Q: What does PBEsol at r2SCAN's lattice give for the yttrium–carbon complex (Y_Hf–C_O) in monoclinic HfO₂ (space group P2₁/c) (charge +3, at a 3-fold site of O, C1 symmetry)?
A: The mean C–O distance (defect C to 2 O neighbours) is 1.293 Å.